r2SCAN gives the antiperovskite Mn<sub>3</sub>SnN (210) surface (#221) a work function φ of 4.1 eV.
r2SCAN gives the cubic Ir<sub>7</sub>In (110) surface (#225) a work function φ of 4.8 eV.
r2SCAN gives the orthorhombic HoNiSi<sub>2</sub> (001) surface (#63) (nonmagnetic calculation) a work function φ of 4.2 eV.
r²SCAN+rVV10 predicts that a (10-11)-oriented surface of hexagonal SrGa<sub>2</sub> (strontium digallide) (#191) has a work function φ of 3.4 eV.
r²SCAN+rVV10 predicts that the monoclinic HfTaSe<sub>4</sub> (100) surface (#12) has a work function φ of 5.0 eV.
r²SCAN+rVV10 predicts that the tetragonal KWN<sub>2</sub> (101) surface (#122) has a work function φ of 2.1 eV.
r2SCAN gives the (01-15) surface of Ta2V3Mn (R-3m) (no spin) a work function φ of 4.0 eV.
r2SCAN predicts that the trigonal Sc<sub>3</sub>AgGa<sub>2</sub> (11-20) surface (#164) has a work function φ of 4.0 eV.
r2SCAN predicts that the (131) surface of ZrIr (Cmcm) has a work function φ of 4.1 eV.
r2SCAN predicts that the cubic ScMg<sub>2</sub>Ag (100) surface (#216) has a work function φ of 3.3 eV.
r2SCAN gives the orthorhombic Sr<sub>2</sub>Ni<sub>9</sub>Ga (100) surface (#65) a work function φ of 3.5 eV.
r2SCAN predicts that the orthorhombic PdCuZn<sub>3</sub> (210) surface (#62) has a work function φ of 4.7 eV.
r2SCAN predicts that the L10 FeAu (111) surface has a work function φ of 4.5 eV.
RPBE gives the monoclinic PtAu<sub>2</sub>Sn<sub>4</sub> (20-1) surface (#12) a work function φ of 4.1 eV.
r²SCAN+rVV10 gives the (105) surface of BiIn4Te3 (I4/mmm) a work function φ of 4.4 eV.
PBEsol gives the (01-15) surface of Ti3N2 (R-3c) a work function φ of 3.3 eV.
r2SCAN gives the monoclinic Ni<sub>5</sub>Cu<sub>6</sub> (112) surface (#12) a work function φ of 4.9 eV.
r²SCAN+rVV10 predicts that the orthorhombic AuSi (310) surface (#63) has a work function φ of 4.5 eV.
r2SCAN predicts that the tetragonal ScTaGe (001) surface (#129) has a work function φ of 2.6 eV.
r2SCAN gives the (101) surface of Ti2NbZn (I4/mmm) a work function φ of 3.8 eV.
r2SCAN predicts that the (30-31) surface of SrNi2Ir3 (P6/mmm) (no spin) has a work function φ of 4.0 eV.
PBEsol gives the monoclinic Zr<sub>4</sub>Co<sub>2</sub>In<sub>5</sub> (100) surface (#10) (nonmagnetic calculation) a work function φ of 4.5 eV.
r2SCAN predicts that the orthorhombic ScRhSi<sub>2</sub> (011) surface (#62) has a work function φ of 3.3 eV.
r2SCAN predicts that the tetragonal SrRh<sub>2</sub>P<sub>2</sub> (116) surface (#139) has a work function φ of 3.5 eV.
r2SCAN predicts that the trigonal Ti<sub>10</sub>GeSb<sub>6</sub> (11-20) surface (#162) has a work function φ of 4.3 eV.
r²SCAN+rVV10 gives the monoclinic Tm<sub>5</sub>Te<sub>8</sub> (20-1) surface (#12) a work function φ of 4.6 eV.
r2SCAN gives the cubic CoAl<sub>2</sub> (331) surface (#225) (nonmagnetic calculation) a work function φ of 4.4 eV.
r2SCAN predicts that the tetragonal Cu<sub>2</sub>PS<sub>4</sub> (100) surface (#121) has a work function φ of 6.0 eV.
r²SCAN+rVV10 gives the tetragonal Zr<sub>3</sub>Si (201) surface (#86) a work function φ of 3.5 eV.
r2SCAN predicts that the orthorhombic Ba<sub>3</sub>In<sub>2</sub>Sn<sub>2</sub> (001) surface (#71) has a work function φ of 1.9 eV.
RPBE gives the (001) surface of BiGa3Te2 (I4/mmm) a work function φ of 4.6 eV.
RPBE predicts that the orthorhombic Tl<sub>2</sub>BiTe<sub>3</sub> (001) surface (#71) has a work function φ of 4.7 eV.